Within r2SCAN on HSE06 geometries, a Ge-for-Y substitution complexed with a Ge-for-Y substitution (GeY–GeY) in cubic Y₂O₃ (charge -1, spin 1/2, on the Y site with 6 O at a mean 2.28 Å and the Y site with 6 O at a mean 2.28 Å, about C1 symmetry, nucleus: Y with 6 O at 2.22 to 2.32 Å, 3.83 Å from the atom with the most spin) (remark: this charge is never the stable one; the isotropic part lacks core polarization) is found to have a ⁸⁹Y isotropic hyperfine coupling constant of -11.5 MHz and an anisotropic ⁸⁹Y hyperfine parameter b (A∥ = a + 2b) of -1.21 MHz.